* Ge6 Nb5 Ti5 [Amm2, #38]: r2SCAN B0 152 GPa
* Ba1 Ir2 O6 [R3, #146]: r2SCAN B0 89 GPa
* BiI3-type VBr₃: r²SCAN+rVV10 B0 19 GPa
* rock-salt EuO: r²SCAN+rVV10 B0 110 GPa; vs expt.: bulk modulus 110 GPa (298 K)
* CdAl4As4S [R3m]: r2SCAN B0 73 GPa
* Ni1 Si2 Tb3 [Pnma, #62]: r2SCAN B0 83 GPa
* L12 Zr₃Al: r²SCAN+rVV10 B0 104 GPa
* Mg1 Pt5 Si1 [P4/mmm, #123]: r2SCAN B0 212 GPa
* LiSiON [Pca21]: r2SCAN B0 112 GPa
* Co2 Cu1 S4 [Fd3̄m, #227]: r2SCAN B0 124 GPa
* LaMg2PN4 [I-42m]: r2SCAN B0 149 GPa
* Ag1 Ca7 O48 Pt24 [Cmmm, #65]: r2SCAN B0 209 GPa
* Ag1 Ir3 La6 [Cm, #8]: r2SCAN B0 34 GPa
* Cu1 Nd1 O2 [R3̄m, #166]: r2SCAN B0 117 GPa
* Fe4 Si2 Tm1 [Pnnm, #58]: r2SCAN B0 142 GPa
* Co7 Ga3 [C2/m, #12]: r2SCAN B0 184 GPa